Computed values

| formula | space group | case | method | remark | result |
|---|---|---|---|---|---|
| NbFe4Pd | F-43m | neutral niobium-on-palladium antisite defect, 24-atom cell | r2SCAN+rVV10 | - | mean density of states in a window of roughly ±0.4 eV centred on EF 0.812 states/eV per atom; spin polarisation in the vicinity of the Fermi level -26.06 %; total spin magnetic moment of the cell 33.02 μB; maximum site-projected spin moment 2.485 μB |
| Ba3Al5 | P6_3/mmc | germanium substitutional on aluminum (3-fold site), 1 in 20 | PBEsol | - | substitution energy -0.87 eV |
| Al7As5Sb2 | R3m | neutral Al vacancy (site 6 of 7), 42-atom cell | r2SCAN | - | average outward relaxation of the first-neighbor shell around the defect -0.348 Å; largest host-atom relaxation distance 0.363 Å |
| La4GeAs2 | I-42d | silicon substitutional on germanium, 1 in 4 | PBEsol | - | mean density of states in a window of roughly ±0.4 eV centred on EF 0.782 states/eV per atom |
| ZnHfN2 | I-42d | sulfur substitutional on nitrogen, 1 in 16 | MACE-MPA-0 (machine-learned potential) | - | substitution energy 0.39 eV |
| Zr3NbCu2 | P4/mmm | (101) surface, 9.3 Å film | r2SCAN | - | average nearest-neighbor distance ⟨dNN⟩ 2.754 Å; z_max − z_min of the slab's atomic positions 8.228 Å; shortest interatomic distance d_min 2.702 Å |
| Zr2Ti2CrN5 | I4mm | neutral vacancy on the zirconium sublattice (site 2 of 2), 50-atom cell, from the pure elements | MACE-MPA-0 (machine-learned potential) | not the ground state | formation enthalpy 2.83 eV |
| Rh2Si | Pnma | - | LDA | - | mean density of states in a window of roughly ±0.4 eV centred on EF 0.675 states/eV per atom |
| Mg2ScCu | P4mm | neutral copper-on-scandium antisite defect, 32-atom cell | r2SCAN | - | mean density of states in a window of roughly ±0.4 eV centred on EF 0.530 states/eV per atom |
| Sc8P3S4 | C2/m | neutral vacancy on the sulfur sublattice (site 2 of 3), 30-atom cell, from the pure elements | r2SCAN | - | formation enthalpy 5.27 eV |
| LaCuNiGe2 | I-4m2 | (100) surface, 4.2 Å film | r2SCAN | doubtful | mean density of states in a window of roughly ±0.2 eV centred on EF 0.710 states/eV per atom |
| Hg3Zn5S5Se3 | P3m1 | neutral Se vacancy (next to 4 Zn), 48-atom cell | r2SCAN | - | average outward relaxation of the first-neighbor shell around the defect -0.145 Å; largest host-atom relaxation distance 0.849 Å |
| Al5PAsSb3 (11-20) surface | R3m | 8.4 Å film | MACE-MPA-0 (machine-learned potential) | - | surface energy γ 0.49 J/m^2 |
| CaPS3 | R-3 | sheet, 3 layers | LDA | - | ionization energy 7.01 eV |
| Nb2Mo3 | P4/mmm | - | PET-OMAD-S (machine-learned potential) | - | formation energy -0.09 eV/atom |
| Sn5Ge2Si3 | Imm2 | neutral tin-on-germanium antisite defect (site 2 of 2), 30-atom cell | r2SCAN | - | average outward relaxation of the first-neighbor shell around the defect 0.129 Å; largest host-atom relaxation distance 0.147 Å |
| Cs5CuBi2 (11-20) surface | R-3m | 12.9 Å film | HISS+SOC | - | CBM depth below vacuum 1.65 eV |
| NbW2S3Te3 | Cm | neutral W vacancy (10-fold site), 27-atom cell | rVV10 | - | mean density of states in a window of roughly ±0.4 eV centred on EF 0.487 states/eV per atom |
| BaTiPt | P4/nmm | - | r2SCAN | - | mean density of states in a window of roughly ±0.4 eV centred on EF 1.082 states/eV per atom |
| HgTeSe2 | C2/m | atomically thin sheet, 2 layers | r2SCAN+D3(BJ) | - | calculated energy gap 0.98 eV |
| Fe4GaAl3 | Pmmm | Ni substituting for Fe (next to 6 Al and 2 Ga), 1 in 16 | PBEsol | - | mean density of states in a window of roughly ±0.4 eV centred on EF 1.043 states/eV per atom; spin polarisation in the vicinity of the Fermi level -52.54 %; total spin magnetic moment of the cell 9.183 μB; maximum site-projected spin moment 1.001 μB |
| Ca2ScPd3 | - | (101) film, about 10 Å thick (on the ordered crystal's own axes) | HSE06 | - | calculated energy gap 0.00 eV |
| wurtzite LiBr (10-10) surface | - | 10.7 Å film | HSE06 | - | CBM depth below vacuum 1.84 eV |
| NiB | Cmcm | - | PBEsol+U | - | mean density of states in a window of roughly ±0.4 eV centred on EF 0.263 states/eV per atom |